Calculated properties

compound & symmetry & case & theory & ΔE_RPBE vs. competing-phase mixture [meV per atom] \\
\hline
NbZnAl2 & #123 & compare: mixture & RPBE against the same mixture relaxed again & 68 \\
K3Au & #63 & compare: mixture & RPBE against the same mixture relaxed again & -8 \\
ScCoRuSi & #216 & compare: mixture & RPBE against the same mixture relaxed again & 64 \\
BeAl2SiO6 & #33 & compare: mixture & RPBE against the same mixture relaxed again & 78 \\
HfNiB2 & #63 & compare: mixture & RPBE against the same mixture relaxed again & 55 \\
FeCoSb & #216 & compare: mixture & RPBE against the same mixture relaxed again & 105 \\
Tl2Ag2HfTe4 & P42/mcm & compare: mixture & RPBE against the same mixture relaxed again & -18 \\
LuPt2In & P63/mmc & compare: mixture & RPBE against the same mixture relaxed again & -14 \\